DFT results

- Al5P2As3 (R3m, #160): WC hole conductivity effective mass (directional harmonic mean) 0.304 m₀
- Al3GaIn2N6 (P31m, #157), ε_[0001] = -2.4%, uniaxial: PBE hole conductivity effective mass (directional harmonic mean) 0.537 m₀, strain energy E_s 6.458 meV per atom, uniaxial normal stress (compression negative) -6.663 GPa